Calculated properties

alpha-quartz silicon dioxide (P3_221), beryllium dopant on a silicon site, spin magnetic moments of 0 and 1 μB in charge states 0 and -1, respectively
functional: DD-r2SCAN
remark: the spin is unsure; a lower electronic state was found; such barriers missed their lab check, and real ones can be far lower
ΔEb for e⁻ capture (Marcus), initial charge state 0: 0.29 eV
Eb (Marcus), hole capture, q = -1: 0.03 eV

zinc-blende GeSi (F-43m), silicon vacancy, ordered alloy, total magnetic moment 1 μB for q = +1 and 0 μB for q = 0
functional: HISS
remark: the spin is unsure; a lower electronic state was found; the carrier changes its orbital on the way; such barriers missed their lab check, and real ones can be far lower
ΔEb for e⁻ capture (Marcus), initial charge state +1: 0.19 eV
Eb (Marcus), hole capture, q = 0: 0.00 eV

4H-SiC (P63mc), B on Si's site next to a vacancy of Si, on the hexagonal site of Si and the hexagonal site of Si, net spin 1 μB at charge 0 and 0 μB at charge -1
functional: r2SCAN meta-GGA
remark: the same atoms are lower as another defect; may be a broken-symmetry spin state; the spin is unsure; such barriers missed their lab check, and real ones can be far lower
ΔEb for e⁻ capture (Marcus), initial charge state 0: 1.71 eV
Eb (Marcus), hole capture, q = -1: 0.04 eV

alpha-aluminium oxide, rhodium dopant on an aluminum site, spin magnetic moments of 2 and 1 μB in charge states +2 and +1, respectively
functional: DD-r2SCAN
remark: such barriers missed their lab check, and real ones can be far lower
Eb (Marcus), hole capture, q = +1: 0.00 eV

β-gallia, oxygen vacancy, on O bonded to 3 Ga at 1.91 Å on average, magnetization 1 μB per cell at charge +1 and 0 μB per cell at charge 0, not the lowest-energy form at charge 0
functional: r2SCAN meta-GGA
remark: one charge is never the lowest (negative U); such barriers missed their lab check, and real ones can be far lower
ΔEb for e⁻ capture (Marcus), initial charge state +1: 0.00 eV

HfZrO4 (hafnium zirconate) (Pc), tungsten dopant on a hafnium site, spin magnetic moments of 1 and 2 μB in charge states +1 and 0, respectively
functional: HSE06 hybrid DFT
remark: the host also self-traps holes; such barriers missed their lab check, and real ones can be far lower
Eb (Marcus), hole capture, q = 0: 1.67 eV

elemental silicon-I, beryllium substitutional, spin magnetic moments of 0 and 1 μB in charge states 0 and -1, respectively
functional: HSE06 hybrid DFT
remark: the spin is unsure; other motions may carry the capture; depends on the cell's size; such barriers missed their lab check, and real ones can be far lower
Eb (Marcus), hole capture, q = -1: 0.05 eV

beta-trisilicon tetranitride (P6_3/m), nitrogen-on-silicon antisite, spin magnetic moments of 1 and 0 μB in charge states +2 and +1, respectively
functional: DD-r2SCAN
remark: a lower electronic state was found; one vibration describes it poorly; from an extrapolated curve; such barriers missed their lab check, and real ones can be far lower
Eb (Marcus), hole capture, q = +1: 0.09 eV

alpha-gallium(III) nitride, pair made of a manganese dopant on a gallium site and a gallium vacancy, spin magnetic moments of 5 and 4 μB in charge states 0 and -1, respectively
functional: HISS
remark: the spin is unsure; such barriers missed their lab check, and real ones can be far lower
Eb (Marcus), hole capture, q = -1: 0.45 eV

2H-aluminium nitride, tin dopant on an aluminum site, spin magnetic moments of 0 and 1 μB in charge states +1 and 0, respectively
functional: DD-r2SCAN
remark: one charge is never the lowest (negative U); such barriers missed their lab check, and real ones can be far lower
ΔEb for e⁻ capture (Marcus), initial charge state +1: 0.02 eV

bixbyite In2O3 (Ia-3), Cr on In's site, on the In site with 6 O neighbours at a mean 2.19 Å, net spin 1 μB at charge +2 and 2 μB at charge +1
functional: DD-r2SCAN
remark: from an extrapolated curve; such barriers missed their lab check, and real ones can be far lower
ΔEb for e⁻ capture (Marcus), initial charge state +2: 0.49 eV

wurtzite zinc(II) oxide, palladium dopant on a zinc site, spin magnetic moments of 2 and 3 μB in charge states +2 and +1, respectively
functional: DD-r2SCAN
remark: a lower electronic state was found; one vibration describes it poorly; from an extrapolated curve; such barriers missed their lab check, and real ones can be far lower
ΔEb for e⁻ capture (Marcus), initial charge state +2: 0.33 eV
Eb (Marcus), hole capture, q = +1: 0.26 eV